Simulation summary

hybrid DFT (HSE06) predicts that RuLaRa2O6 (space group Fm-3m, cubic) (remark: not the ground state; doubtful: two programs disagree under PBEsol) has a largest single-site spin moment (m_max) of 1.880 μ_B.
GW (G0W0@HSE06) predicts that Ge2BiSbSe5 (space group Cm, monoclinic) (ε_[100] = +1%, uniaxial) has a computed minimum direct energy gap of 0.602 eV.